Computed values

## Tl2AgSb (space group Amm2), at 2 GPa
mBEEF results
calculated bandgap energy: 0.0 eV

## Ge2N2O (space group Cmc21, no. 36), +2% uniaxial deformation along [010], cell otherwise fixed
mBJ results
calculated bandgap energy: 4.5 eV

## Ga5Ni2Sr (space group Immm, no. 71)
HSE12s results
calculated bandgap energy: 0.0 eV

## Pt6Zr2B (space group Fm-3m, no. 225)
HSE06 hybrid DFT results
calculated bandgap energy: 0.0 eV